Calculated properties

[DFT-PBEsol] In5GaN3As3 (P3m1, #156), at 5 GPa: density of states within about 0.4 eV of the Fermi level = 0.301 states/eV per atom
[DFT (r2SCAN)] Fe3CoPd2Ni6 (P4mm, #99), +1.5% isotropic strain within the (110) plane: density of states within about 0.4 eV of the Fermi level = 0.621 states/eV per atom, spin polarisation near the Fermi level = -48.19 %, largest spin moment on one atom = 3.321 μB, energy relative to the unstrained cell = 6.221 meV/atom, mean in-plane stress, positive in tension = 5.552 GPa
[OFR2] Zr3Ti3C2N4 (Pmm2, #25), -2.4% axial strain in the [010] direction: density of states within about 0.4 eV of the Fermi level = 0.330 states/eV per atom
[hybrid DFT (HSE06)] Ti6NbAl5 (Cmmm), +0.8% biaxial strain in the (010) plane: density of states within about 0.4 eV of the Fermi level = 0.542 states/eV per atom, energy relative to the unstrained cell = 1.702 meV/atom, mean in-plane stress, positive in tension = 2.039 GPa
[OFR2] Ni2BC (Cc, #9): density of states within about 0.4 eV of the Fermi level = 0.470 states/eV per atom
[mTASK] TaSTe (F-43m, #216), lattice parameters set to HfSTe values: density of states within about 0.4 eV of the Fermi level = 0.666 states/eV per atom
[r2SCAN+rVV10] TiW2Mo4Al (R-3m, #166), ordered, space group R-3m, 100% unlike pairs: density of states within about 0.4 eV of the Fermi level = 0.768 states/eV per atom
[DFT-PBEsol] Ti6PdSn (P-3): density of states within about 0.4 eV of the Fermi level = 1.152 states/eV per atom, energy relative to the Pm-3 order = -23.24 meV/atom
[DFT (r2SCAN)] Ta3Nb4C2N5 (R3m, #160), at 12 GPa: density of states within about 0.4 eV of the Fermi level = 0.356 states/eV per atom
[SCAN] Ta8BP3 (P422, #89): density of states within about 0.4 eV of the Fermi level = 0.497 states/eV per atom
[DFT-PBEsol] Ga6AlN2Sb5 (Cm, #8): density of states within about 0.4 eV of the Fermi level = 0.124 states/eV per atom
[hybrid DFT (HSE06)] TiNbC (P-3m1, #164), ordered, space group P-3m1, 25% unlike pairs: density of states within about 0.4 eV of the Fermi level = 0.566 states/eV per atom
[mBEEF] Sc3As2Se (P63/mmc), +1.5% uniaxial strain along [0001]: density of states within about 0.4 eV of the Fermi level = 0.329 states/eV per atom
[DFT-PBEsol] Hf5ZrSe8 (P1, #1), +1% axial strain in the [001] direction: density of states within about 0.4 eV of the Fermi level = 0.502 states/eV per atom, energy relative to the unstrained cell = 0.754 meV/atom, uniaxial stress, positive in tension = 1.074 GPa
[OFR2] CuSn2O3 (P4mm, #99), -0.75% axial strain in the [110] direction: density of states within about 0.4 eV of the Fermi level = 0.253 states/eV per atom
[optB88-vdW] NbW3S7Se (P3m1), +0.75% biaxial strain in the (0001) plane: density of states within about 0.4 eV of the Fermi level = 0.209 states/eV per atom